Computed values

Crystal & Symmetry & Method & Bulk modulus [GPa] \\
\hline
Ba2Ag2SeTeCl2 & P4mm & PBEsol & 40 \\